Computed values

crystal; system; theory; remark; Au self-force constant along the softest principal axis [eV/Å²]; on-site force constant of Au along the intermediate principal axis [eV/Å²]; maximum principal value of the onsite force-constant tensor Φii of the gold atom [eV/Å²]
aluminum nitride AlN; Au_Al defect, neutral defect with 2 unpaired electrons; DFT-PBEsol; "its small supercell probably lowers the symmetry; rough, as its electronic state depends on the k-points; sensitive to a small gap between the defect's levels"; 6.8; 10.3; 10.9
β-Si3N4; Au_i defect, charge state +1; DFT-HSE06; -; 2.2; 10.0; 10.0